We ran r2SCAN+rVV10+SOC on Ca substituting for Ba in BaMnAl3 (space group Pm-3m) (1 in 8) and found that its substitution energy is 0.05 eV.
We ran r2SCAN on Hf9TaNb2O3 (space group P-3m1, #164) and found that its density of states within about 0.4 eV of the Fermi level is 0.557 states/eV per atom.
When Au substituting for Rh in IrRhNi2 (space group I-4m2) (1 in 9) is calculated with PBEsol, the density of states within about 0.4 eV of the Fermi level is 1.380 states/eV per atom.
When the (001) NiSeS surface (space group P2_13, #198) (11.3 Å thick film) is calculated with HSE06, the calculated band gap is 0.00 eV.
We ran r2SCAN+rVV10 on PdRhAg (space group P2/m, #10) and found that its volume is 15.0 Å³ per atom.
We ran PBEsol on Ba substituting for Cs (14-fold site) in Cs5CuAs2 (space group R-3m) (1 in 20) (remark: doubtful: the moment doesn't fit the electron count, so bands are partly filled on this k-mesh) and found that its net spin moment of the cell is 0.750 μB and its largest spin moment on one atom is 0.086 μB.
When a Cd substitutional on Nb in L12 NbRu3 (space group Pm-3m, #221) (site fraction 1/8) is calculated with HSE06, the density of states within about 0.4 eV of the Fermi level is 0.873 states/eV per atom.
When a Co substitutional on Au (site 2 of 3) in La2Au4AgGa3 (space group C222, #21) (site fraction 1/12) is calculated with MACE-MPA-0 (machine-learned potential), the substitution energy is 0.68 eV.
When a Ru substitutional on Sc in monoclinic wolframite ScNbO4 (site fraction 1/4) is calculated with SOGGA, the net spin moment of the cell is 0.999 μB and the largest spin moment on one atom is 0.772 μB.
When the (110) Sc5Al3 surface (space group P4/mmm, #123) (11.0 Å thick film) is calculated with PBEsol, the surface energy is 1.41 J/m².
We ran r2SCAN on a Si substitutional on C (next to 6 Nb) in TaNb2MoC2 (space group P3m1, #156) (site fraction 1/8) and found that its substitution energy is 3.74 eV.
We ran PBEsol+DMFT on a Cr substitutional on Ru in RuIr3 (space group P6_3/mmc, #194) (site fraction 1/6) and found that its largest lasting moment of a d shell in the paramagnet is 0.387 μB and its largest instantaneous moment of a d shell is 2.098 μB.